Computed values

Q: What does PBEsol ΔSCF on r2SCAN+rVV10 geometries give for a surface Hf atom (bonded to 4 O and 2 F, and to F of the adsorbate; 0.8 Å below the adsorbate-free surface's top heavy atom) beside reacted NF3 (split into NO (with O from the slab, with no bond to the surface) and 3 × F (on Hf)) on F-terminated monoclinic HfO$_{2}$(001) (7.6 bridging F/nm²) (at a coverage of 0.95/nm²) (remark: its lab check passed, but had no case like this; one of several forms of this termination; the surface is metastable, as it has a lower form; other products may be lower; less sure for a transition metal in a compound)?
A: The core-level Hf 4f7/2 binding-energy shift (relative to the substrate's own line) is 0.05 eV.